DFT results

When a surface O atom (bonded to H and Si, and to B of the adsorbate; donating an H bond to O; 0.2 Å below the adsorbate-free surface's top heavy atom) beside intact adsorbed BF3 on amorphous SiO2 with 4.1 OH groups/nm² (adsorbate coverage of 0.69 per nm²) is calculated with r2SCAN+rVV10 (remark: one small patch, and a learned potential made the glass; the surface is metastable, as it has a lower form; at best metastable, as a reacted form is lower), the O–H bond length is 1.04 Å, the O–Si bond length is 1.65 Å, the O(surface)-B(adsorbate) bond distance is 1.59 Å and the H-to-acceptor separation in the H bond donated to oxygen is 1.43 Å.
When a surface O atom (bonded to H and Al, and to Si of the adsorbate; 0.1 Å below the adsorbate-free surface's top heavy atom) beside intact adsorbed SiHCl3 on amorphous Al2O3 with 7.2 OH per nm² (coverage 0.90 per nm²) is calculated with r2SCAN+rVV10 (remark: one small patch, and a learned potential made the glass; the surface is metastable, as it has a lower form; at best metastable, as a reacted form is lower; a bond of the surface opens), the O–H bond length is 0.96 Å, the O–Al bond length is 1.84 Å and the O(surface)-Si(adsorbate) bond distance is 1.85 Å.